1. Al5Fe2Ti (I4/mmm, no. 139), double counting: fixed, kelvin: 600: r²SCAN+DMFT at 600 K with a fixed double counting magnetic ions' share of the states at the poorer edge of the gap by DMFT, taken as 0 if there is no gap or a wide band sets it 0.00 %
2. UV2O6 (P-1): r²SCAN+U shear modulus 79 GPa, Young's modulus 212 GPa
3. NdMg2Ga4 (Immm), (013) surface: DFT-r2SCAN work function 3.8 eV
4. NiSr4 (Cmcm, no. 63): r²SCAN+rVV10 density 3.13 g/cm³, energy above competing phases 35 meV/atom, cohesive energy 2.51 eV/atom, states at Fermi level 0.47 per eV per atom
5. Ge3O9TiTl2 (P63/m, no. 176): DFT-HSE06 calculated band gap 4.1 eV
6. NiMnSc2O6 (P21/c), start: r²SCAN: spin-polarised G0W0@r²SCAN margin from the conduction edge up to the lowest empty d level by G0W0 from r2SCAN 0.00 eV
7. AsFeMn (P-62m, no. 189): DFT-r2SCAN shear modulus 48 GPa, Young's modulus 121 GPa
8. F48In8IrP7 (101) surface (P-1, no. 2): DFT-r2SCAN surface energy 0.1 J/m²
9. As32Hg7Mg8PbSi16 (I-4, no. 82): r²SCANh calculated band gap with spin-orbit coupling 0.66 eV, density 5.08 g/cm³, energy above competing phases 27 meV/atom
10. K3P2Pd3 (R-3m, no. 166): DFT-r2SCAN density 4.36 g/cm³, energy above competing phases -15 meV/atom, cohesive energy 3.22 eV/atom, states at Fermi level 0.47 per eV per atom
11. Al2GeMn2 (201) surface (C2/m, no. 12): DFT-r2SCAN surface energy 1.3 J/m²
12. MnNi3ScZr (11-23) surface (R3m, no. 160): DFT-r2SCAN surface energy 2.0 J/m²
13. cation-ordered wurtzite N4WZn3: r²SCAN+rVV10 mean electron effective mass 1.09 electron masses
14. N2ScTa (P63/mmc, no. 194): DFT-HSE06 calculated band gap 0.2 eV
15. I6Na2Zr (R-3, no. 148): r²SCAN+rVV10 net magnetic moment 0.0 μB per atom
16. O9Se2Sr3 (P63/mmc, no. 194): DFT-r2SCAN density 5.36 g/cm³, energy above competing phases 136 meV/atom, cohesive energy 4.44 eV/atom
17. N2SiZr4 (Cmcm, no. 63), N(i) defect: DFT-r2SCAN binding energy of one added N atom 1.75 eV, volume that one added N atom takes up 3.1 Å³, change of the cell's net moment with one N atom added 0.00 μB
18. BaO3 (Aea2, no. 41): DFT-HSE06 calculated least direct gap 4.49 eV
19. brownmillerite barium indate, start: HSE06: G0W0@HSE06 (with r²SCAN's spin-orbit coupling added) least direct gap by G0W0 from HSE06 with spin-orbit coupling 2.96 eV, excess of the least direct gap over the band gap by G0W0 from HSE06 with spin-orbit coupling 0.00 eV
20. Rh2Sn7Sr3 (010) surface (Cmmm, no. 65): DFT-r2SCAN surface energy 0.6 J/m²
21. GeNNa (P63mc, no. 186): HSE06+D3 calculated band gap 2.8 eV
22. CaMgTl (101) surface (Pnma, no. 62): r²SCAN+rVV10 surface energy 0.8 J/m²
23. Mo2W (Fmmm, no. 69): DFT-r2SCAN bulk modulus 288 GPa
24. tin disulfide (Fd-3m, no. 227): DFT-HSE06 calculated band gap 2.0 eV [experiment: SnS2 (2H, P-3m1): band gap = 2.2 eV (indirect)]